Simulation summary

HSE06 run on Cs2Al2P2S (C2/m), (110) surface, 11.2 Å film finished: electron affinity = 0.91 eV
PBEsol run on CaPbO3 (Pnma), (100) surface, 5.9 Å film finished: electron affinity = 4.74 eV
MVS run on orthorhombic LiSrBi (100) (Pnma, no. 62), 8.1 Å slab finished: electron affinity = 2.86 eV
HSE06 run on monoclinic In2PAs (010) (Cm, no. 8), 8.5 Å slab finished: electron affinity = 3.78 eV
HSE03 run on monoclinic Hf2ZrSnS8 (Pm, no. 6), free-standing 2D crystal, 2-layer finished: electron affinity = 5.57 eV
mTASK run on beta-PbO2 (110), 7.1 Å slab finished: electron affinity = 6.83 eV
PBEsol run on orthorhombic Rb2PdF3Cl (110) (Amm2, no. 38), 8.9 Å slab finished: electron affinity = 3.22 eV
HISS run on monoclinic Ga2V2O7 (110) (C2/m, no. 12), 14.6 Å slab (remark: doubtful: the cells may be in different spin or electronic states, so their differences needn't come from the stated change) finished: electron affinity = 4.69 eV